Computed values

Task: estimate the r²SCAN-L result for Bi_Ti in tetragonal magnesium orthotitanate (on 1 of 4 sublattice sites).
Answer: substitution energy 7.89 eV

Q: What does r²SCAN give for Si_As in InAl₂P₂As (space group P6₃mc) (on 1 of 8 sublattice sites)?
A: The substitution energy is 1.65 eV.

Q: What does PBEsol give for Cl_S (3-fold site) in Cs₂PbZn₂S₄ (space group C2/m) (on 1 of 12 sublattice sites)?
A: The substitution energy is 0.63 eV.

Task: estimate the GAM result for Zn substituting for Cu (site 2 of 2) in CuBiO2 (space group P-1) (1 in 6) (remark: doubtful: it includes the strain energy of another functional's geometry).
Answer: substitution energy 0.49 eV

Task: estimate the rMS-RPBEl result for Sn_Ga in Ca₅GaGe₂ (space group I4/mcm) (on 1 of 4 sublattice sites) (remark: doubtful: it includes the strain energy of another functional's geometry).
Answer: substitution energy -1.16 eV

Q: What does PBEsol give for Mn_Pt in delafossite PtCoO₂ (on 1 of 7 sublattice sites)?
A: The substitution energy is -0.92 eV.

Q: What does BEEF-vdW give for Rh_Co (next to 5 Hf and 2 Zr) in Hf₃ZrCo₂ (space group Pmc2₁) (on 1 of 8 sublattice sites)?
A: The substitution energy is -0.82 eV.

Task: estimate the PBEsol result for Hf_Bi in rhombohedral bismuth ferrite (space group R3c) (on 1 of 6 sublattice sites).
Answer: substitution energy -5.15 eV

Q: What does MS0 give for In_Ge in Ti₂TaGe (space group P4/mmm) (on 1 of 8 sublattice sites) (remark: doubtful: it includes the strain energy of another functional's geometry)?
A: The substitution energy is 1.23 eV.

Q: What does PBEsol give for Ag substituting for Pd (site 2 of 4) in Pd9Au2Zn (space group P4/mmm) (1 in 36)?
A: The substitution energy is -0.06 eV.

Task: estimate the rev-vdW-DF2 result for Bi substituting for Hf in rock-salt HfC (space group Fm-3m) (1 in 16) (remark: doubtful: it includes the strain energy of another functional's geometry).
Answer: substitution energy 8.06 eV

Q: What does r²SCAN give for Ga substituting for Sb (4-fold site) in Sr2Ir4InSb3 (space group C222) (1 in 9)?
A: The substitution energy is 0.24 eV.

Q: What does optB88-vdW give for Ge substituting for Al in NiAs-type AlP (space group P63/mmc) (1 in 36) (remark: doubtful: it includes the strain energy of another functional's geometry)?
A: The substitution energy is 1.40 eV.

Q: What does PET-OMat-S (machine-learned potential) give for Ba_Rb (site 2 of 2) in CsRb₄Br₅ (space group Immm) (on 1 of 12 sublattice sites)?
A: The substitution energy is -0.01 eV.

Q: What does optB86b-vdW give for Ru substituting for Ag in α′-Ag3In (space group Pm-3m) (1 in 24) (remark: doubtful: it includes the strain energy of another functional's geometry)?
A: The substitution energy is 1.05 eV.

Q: What does HSE06 give for Cl_O (4-fold site) in TiTa₃O₆ (space group R3̄) (on 1 of 24 sublattice sites) (remark: doubtful: it includes the strain energy of another functional's geometry)?
A: The substitution energy is 4.13 eV.

Task: estimate the r²SCAN+SOC result for K_Bi (site 2 of 2) in rhombohedral barium bismuthate (on 1 of 8 sublattice sites).
Answer: substitution energy 0.24 eV

Task: estimate the SevenNet-0 (machine-learned potential) result for As_N in Ba₄N₂F (space group R3̄m) (on 1 of 8 sublattice sites).
Answer: substitution energy -0.33 eV

Q: What does r²SCAN give for Cd_Tl in Fr₂AgTlI₆ (space group Fm3̄m) (on 1 of 4 sublattice sites) (remark: doubtful)?
A: The substitution energy is -0.26 eV.

Task: estimate the optB86b-vdW result for Au substituting for Cu (site 1 of 2) in Cu6ZnGa (space group P-6m2) (1 in 18) (remark: doubtful: it includes the strain energy of another functional's geometry).
Answer: substitution energy -0.03 eV

Q: What does BLYP give for W_Mo in A15 Mo₃Pt (on 1 of 24 sublattice sites) (remark: doubtful: it includes the strain energy of another functional's geometry)?
A: The substitution energy is 0.15 eV.

Q: What does optPBE-vdW give for Au_Co (next to 4 Co and 4 Ir) in IrCo₂Ga (space group F4̄3m) (on 1 of 16 sublattice sites) (remark: doubtful: it includes the strain energy of another functional's geometry)?
A: The substitution energy is 1.13 eV.

Task: estimate the r²SCAN result for In_Cd in CdZn₃S₂Se₂ (space group Cm) (on 1 of 4 sublattice sites).
Answer: substitution energy 1.41 eV

Task: estimate the HSE06 result for Sb_Te (site 1 of 2) in CdZn₃S₂Te₂ (space group P3m1) (on 1 of 8 sublattice sites) (remark: doubtful: it includes the strain energy of another functional's geometry).
Answer: substitution energy 1.76 eV

Q: What does r²SCAN give for Mn_Fe in Zr₅FeSb₃ (space group P6₃/mcm) (on 1 of 4 sublattice sites) (remark: doubtful)?
A: The substitution energy is 0.30 eV.

Q: What does HSE06 give for Bi_Sn in SnSi₅C₆ (space group Pmm2) (on 1 of 6 sublattice sites) (remark: doubtful: it includes the strain energy of another functional's geometry)?
A: The substitution energy is 3.20 eV.

Q: What does PET-OMat-S (machine-learned potential) give for Sb_Y in yttrium hexaboride (space group Pm3̄m) (on 1 of 8 sublattice sites)?
A: The substitution energy is 6.39 eV.

Q: What does HSE06 give for Bi_Te in cinnabar cadmium telluride (space group P3₁21) (on 1 of 12 sublattice sites) (remark: doubtful: it includes the strain energy of another functional's geometry)?
A: The substitution energy is 2.08 eV.

Q: What does MACE-MPA-0 (machine-learned potential) give for Pt substituting for Pd (next to 2 Cr, 8 Pd and 2 Zn) in CrPd6Zn (space group Pmmm) (1 in 24)?
A: The substitution energy is -0.20 eV.

Task: estimate the SOGGA11 result for Pb_Ge in Sc₃CoIn₃Ge₂ (space group P31m) (on 1 of 6 sublattice sites) (remark: doubtful: it includes the strain energy of another functional's geometry).
Answer: substitution energy 1.04 eV

Task: estimate the PET-OMat-S (machine-learned potential) result for Ga_Zn (next to 4 Ir and 6 Zn) in SrIr₅Zn₇ (space group C2) (on 1 of 14 sublattice sites).
Answer: substitution energy -0.35 eV

Q: What does r²SCAN+SOC give for Si_Ga in LaRhPdGa₂ (space group I4̄m2) (on 1 of 10 sublattice sites) (remark: doubtful: it includes the strain energy of another functional's geometry)?
A: The substitution energy is -0.40 eV.